Calculated properties

Task: estimate the hybrid DFT (HSE06) result for a Si dangling bond (backed by three O) with added NH2 near the interface of SiO2 on Si0.75Ge0.25(001) strained to Si (3.6 Å into the amorphous SiO2 from interface 2) (remark: one site in one model).
Answer: total spin magnetization in charge state 0 0.00 μ_B

Task: estimate the hybrid DFT (HSE06) result for near-interfacial nitrogen vacancy in the SiO₂/GaN(11̄00) system (3.3 Å into the GaN from interface 1, site bonded to 4 Ga) (remark: one site in one model).
Answer: total spin magnetization in charge state 0 1 μ_B, minimum Ga–Ga distance across the vacancy (q = 0) 2.94 angstrom and largest Hirshfeld atomic magnetic moment, on Ga, in charge state 0 0.35 μ_B

Task: estimate the hybrid DFT (HSE06) result for N_O with added H near the a-HfO₂/a-In₃GaZn₂O₈ interface (z = 2.6 Å into amorphous In₃GaZn₂O₈, with z = 0 at interface 1) (remark: one site in one model; the passivant doesn't stay bonded at the defect).
Answer: total spin magnetization in charge state +6 0.00 μ_B

Task: estimate the HSE06+D3(BJ) result for the H-decorated V_S near the interface between amorphous HfO₂ and monolayer MoS₂ (located in the single layer of MoS₂, 1.5 Å off interface #1) (remark: one site in one model; the passivant doesn't stay bonded at the defect; a broken-symmetry spin state; its depth differs with its charge).
Answer: total spin magnetization in charge state 0 1 μ_B, closest-neighbor bond length of the H atom, to O, charge state 0 0.969 angstrom, partial charge of the hydrogen atom from intrinsic atomic orbitals, charge state 0 0.35 e and largest Hirshfeld atomic magnetic moment, on Mo, in charge state 0 0.64 μ_B

Task: estimate the hybrid DFT (HSE06) result for B on Si's site with added H near the interface of nitrided SiO2 on 4H-SiC(11-20) (1.9 Å into the 4H-SiC from interface 1) (remark: one site in one model).
Answer: total spin magnetization in charge state -1 1 μ_B and largest Hirshfeld atomic magnetic moment, on B, in charge state -1 0.25 μ_B

Q: What does HSE06-D3(BJ) on r²SCAN+rVV10 geometries give for one C atom on free-standing graphene with a six-atom hole (one ring) (where it lands)?
A: The total spin magnetic moment is 2 μ_B, the largest antiparallel local magnetic moment (magnitude, within the PAW sphere) is 0.57 μ_B and the maximum local moment magnitude, PAW-sphere integrated is 0.80 μ_B.

Q: What does hybrid DFT (HSE06) give for an N vacancy with added H near the interface of Si₃N₄ on the polar faces of Al₀.₂₅Ga₀.₇₅N (1.2 Å into amorphous Si₃N₄ from interface 1 (metal-polar Al₀.₂₅Ga₀.₇₅N(0001)/Si₃N₄)) (remark: one site in one model)?
A: The total spin magnetization in charge state 0 is 0.00 μ_B, the closest-neighbor bond length of the H atom, to Si, charge state 0 is 1.459 angstrom and the partial charge of the hydrogen atom from intrinsic atomic orbitals, charge state 0 is -0.16 e.

Q: What does hybrid DFT (HSE06) give for Cu on Si's site near the interface of pseudomorphic Si0.75Ge0.25 on Si(001) (2.0 Å deep on the Si side of interface 1, 4 Si bonds at the site) (remark: one site in one model)?
A: The total spin magnetization in charge state -1 is 0.00 μ_B, the closest-neighbor bond length of the Cu atom, to Si, charge state -1 is 2.292 angstrom and the partial charge of the copper atom from intrinsic atomic orbitals, charge state -1 is 0.67 e.

Task: estimate the hybrid DFT (HSE06) result for an Al vacancy near the interface of pseudomorphic Al0.25Ga0.75N on GaN(0001) (1.0 Å into the Al0.25Ga0.75N from interface 2, the N face, (000-1), of GaN against Al0.25Ga0.75N, at a site bonded to 4 N) (remark: one site in one model; the defect moves or rebonds away from this site).
Answer: total spin magnetization in charge state +4 1 μ_B, minimum N–N distance across the vacancy (q = +4) 1.43 angstrom and largest Hirshfeld atomic magnetic moment, on N, in charge state +4 0.41 μ_B

Q: What does hybrid DFT (HSE06) give for a Ge dangling bond (backed by two Si and one Ge) with added OH near the interface of SiO2 on relaxed Si0.25Ge0.75(001) (Si₀.₂₅Ge₀.₇₅ side of interface 1, d = 0.9 Å) (remark: one site in one model; the passivant also bonds to other atoms; its rebonding leaves an atom further out short of a bond)?
A: The total spin magnetization in charge state +2 is 0.00 μ_B.

Q: What does hybrid DFT (HSE06) give for an Al vacancy with added H near the interface of amorphous Al2O3 on amorphous InGaZnO4 (1.8 Å into the amorphous Al2O3 from interface 1) (remark: one site in one model)?
A: The total spin magnetization in charge state -2 is 0.00 μ_B, the closest-neighbor bond length of the H atom, to O, charge state -2 is 0.985 angstrom and the partial charge of the hydrogen atom from intrinsic atomic orbitals, charge state -2 is 0.41 e.

Task: estimate the HSE06+D3(BJ) result for an O vacancy near the a-Al₂O₃/SnO(001) interface (3-coordinated site (all Al) in amorphous Al₂O₃, 4.9 Å away from interface 2) (remark: one site in one model).
Answer: total spin magnetization in charge state +1 1 μ_B, minimum Al–Al distance across the vacancy (q = +1) 3.19 angstrom and largest Hirshfeld atomic magnetic moment, on Al, in charge state +1 0.41 μ_B